Calculated properties

ferroelectric orthorhombic hafnium dioxide, Al–Ta complex (Al_Hf–Ta_Hf), charge -1, spin 1/2, about C1 symmetry, nucleus: Hf with 7 O at 2.02 to 2.28 Å, 3.42 Å from the atom with the most spin by r²SCAN on HSE06 geometries (remark: hardly checked against measurements for such a metal; the electron may be partly the host's own; the isotropic part lacks core polarization) → isotropic hyperfine coupling constant of ¹⁷⁷Hf 12.4 MHz, ¹⁷⁷Hf dipolar HFC A_dip (A∥ = A_iso + 2A_dip) 0.45 MHz